terbium palladium arsenide TbPdAs (Pnma, no. 62) by r2SCAN + spin-orbit coupling (remark: The undoped crystal's own electrons and holes change the coefficient by 10 μV/K or more up to 10¹⁹ per cm³ at 300 K, up to 10²⁰ at 600 K and up to 10²⁰ at 900 K, and the second set's often at heavier doping and lower temperature too. Those values, of which some even have their sign reversed, hang on the overlap, and on giving electrons and holes the same relaxation time. r2SCAN can close a real gap. In the DFT code and without spin-orbit coupling, HSE06 gives these bands no gap) → relaxation-time-normalized electrical conductivity of the undoped crystal parallel to the c axis at 300 K 2.7 ×10¹⁸ per Ω m s, relaxation-time-normalized electrical conductivity of the undoped crystal parallel to the c axis at 600 K 6.6 ×10¹⁸ per Ω m s, relaxation-time-normalized electrical conductivity of the undoped crystal parallel to the c axis at 900 K 11 ×10¹⁸ per Ω m s
NaSO2 (P2/c, no. 13) by r²SCAN → highest LO frequency of the IR-active modes 1134 cm^-1
GaF3 (gallium fluoride) (Cmcm, no. 63), T = 600 K by r²SCAN → frequency ω at which the normalized cumulative κ_L of 100 nm grains reaches 50% 75 cm^-1, frequency ω at which the normalized cumulative κ_L of 100 nm grains reaches 90% 378 cm^-1
InRhF6 (R-3), at 600 K by r²SCAN → intragrain lattice thermal conductivity along a for a grain size of 100 nm 2.8 W m-1 K-1, intragranular κ_lat along the b axis (grain size 100 nm) 2.8 W m-1 K-1, grain-interior phonon thermal conductivity parallel to c at 100 nm grain size 4.1 W m-1 K-1
Ba4OCl6 (barium oxychloride) (P63mc, no. 186), n-type conduction by HSE06 + spin-orbit coupling → thermopower at 900 K for a doping level of 1e+18 cm⁻³ -598 μV K⁻¹, thermopower at 900 K for a doping level of 1e+19 cm⁻³ -403 μV K⁻¹, thermopower at 900 K for a doping level of 1e+20 cm⁻³ -228 μV K⁻¹, thermopower at 900 K for a doping level of 1e+21 cm⁻³ -120 μV K⁻¹
neodymium tin sulfide Nd2SnS5 (Pbam, no. 55), T = 600 K by r²SCAN → frequency below which phonons contribute 50% of κ_L 64 cm^-1, frequency below which phonons contribute 90% of κ_L 144 cm^-1
RhSbSe4 (C2/m, no. 12) by r2SCAN+rVV10 → computed E_g^dir 0.73 eV, computed energy gap including spin-orbit interaction 0.39 eV
yttrium palladium silicide YPd2Si2 (I4/mmm, no. 139) by r²SCAN → Fermi velocity v_F (rms) 0.70 ×10⁶ m/s, ħω_ln 17 meV, coupling-weighted RMS phonon energy 23 meV, EPC constant λ × second moment of the phonon energy ⟨ω²⟩ 200 meV², energy below which phonons contribute 50% of the EPC constant λ 15 meV, phonon cutoff energy 56 meV
YSc4Pd5 intermetallic (P4/mmm, no. 123) by r²SCAN → electrical resistivity along the a axis at 300 K 11 μΩ-cm, resistivity parallel to c at 300 K 34 μΩ-cm
tantalum vanadium oxide Ta9VO25 (I-4, no. 82) by r²SCAN → piezoelectric stress coefficient e_33 maximized over crystal orientation 0.17 C/m2, largest longitudinal piezoelectric modulus d 0.9 pC/N, maximum shear piezoelectric coefficient d 1.7 pC/N, absolute value of the hydrostatic piezoelectric modulus d_h 0.0 pC/N, effective g_33 along the optimum direction 2.5 mV m/N, maximum thickness-mode electromechanical coupling coefficient k_t² 0.0 %
AgIn2AsTe2 (I-4m2, no. 119), holes by r2SCAN + spin-orbit coupling (remark: The undoped crystal's own electrons and holes change the coefficient by 10 μV/K or more up to 10¹⁹ per cm³ at 300 K, up to 10¹⁹ at 600 K and up to 10²⁰ at 900 K, and the second set's often at heavier doping and lower temperature too. Those values, of which some even have their sign reversed, hang on the gap, and on giving electrons and holes the same relaxation time. r2SCAN usually makes a gap too narrow. HSE06 gives these bands a gap of 0.34 eV) → thermopower at 600 K for a doping level of 1e+18 cm⁻³ -53 μV K⁻¹, thermopower at 600 K for a doping level of 1e+19 cm⁻³ 157 μV K⁻¹, thermopower at 600 K for a doping level of 1e+20 cm⁻³ 193 μV K⁻¹, thermopower at 600 K for a doping level of 1e+21 cm⁻³ 94 μV K⁻¹
Cr2S3 (P-31c) by r²SCAN → mean phonon frequency 256 cm^-1, equivalent Debye temperature for the first phonon frequency moment 491 K, widest gap in the phonon density of states 0 cm^-1, vibrational energy at 0 K 47.6 meV per atom, isochoric specific heat capacity (298 K) 0.544 J g⁻¹ K⁻¹